Calculated properties

Compound	Symmetry	Functional	ΔEf [eV atom⁻¹]
C26H22N6	P-1	r2SCAN+rVV10	0.01